Calculated properties

DFT (r2SCAN) predicts that the (001) surface of LiNiSn (space group P21/m) (no spin) has an E_vac − EF of 3.6 eV.
Experimentally, NbN (phase not stated) has a work function of 3.92 eV. DFT (r2SCAN) predicts that a niobium mononitride(10-11) slab (space group P-62m, no. 189) has an E_vac − EF of 3.9 eV.
DFT (r2SCAN) gives the (20-1) surface of Fe8Ga (space group C2/m) an E_vac − EF of 4.3 eV.
DFT (r2SCAN) gives a Hf₃GeB₄(11-20) slab (space group P-6m2, no. 187) an E_vac − EF of 3.7 eV.
DFT (r2SCAN) gives a Pd₁₂Ag₆Tl(32-51) slab (space group R-3, no. 148) an E_vac − EF of 4.9 eV.
DFT (r2SCAN) gives the (210) surface of ZrPtGe (space group Pnma) an E_vac − EF of 4.3 eV.
DFT (r2SCAN) gives the (001) surface of Ta2FeOsAl2 (space group P21/m) an E_vac − EF of 4.3 eV.
r2SCAN+rVV10 predicts that a LuScSb₂(110) slab (space group P4/mmm, no. 123) has an E_vac − EF of 4.2 eV.
DFT (r2SCAN) predicts that the (0001) surface of Hf2N (space group R-3m) has an E_vac − EF of 4.7 eV.
DFT (r2SCAN) gives the (001) surface of Mo2PdB2 (space group Pmmn) an E_vac − EF of 4.8 eV.
DFT (r2SCAN) predicts that the (100) surface of NaWO3 (space group C2/m) has an E_vac − EF of 2.7 eV.
r2SCAN+rVV10 predicts that a Ru₄ZnAl₂Sn(211) slab (space group P4/mmm, no. 123) has an E_vac − EF of 4.4 eV.
DFT (r2SCAN) predicts that a Co₂GaAl(110) slab (space group Fm-3m, no. 225) has an E_vac − EF of 5.0 eV.
DFT (r2SCAN) gives a Ti₃GeSiN₆(001) slab (space group P2₁/m, no. 11) an E_vac − EF of 5.1 eV.
DFT (r2SCAN) gives a Co₂TiGe(331) slab (space group Fm-3m, no. 225) an E_vac − EF of 3.9 eV.
r2SCAN+rVV10 predicts that a PtTlPb(201) slab (space group P4/nmm, no. 129) has an E_vac − EF of 4.0 eV.